Simulation summary

[HSE06 hybrid DFT] MgSn2F6 (P21/c): computed least direct gap = 5.06 eV
[HSE06 hybrid DFT] Tc2CoO8 (C2/c): computed least direct gap = 2.96 eV